Computed values

crystal, space group, system, theory, remark, defect formation energy [eV]
monoclinic Pt5Ni3Ge2Si6, "Pm, monoclinic", "neutral Si vacancy (VSi) (site 6 of 6), 32 atoms per supercell, pure elements as reference", r2SCAN, doubtful: it includes the strain energy of another functional's geometry, 1.1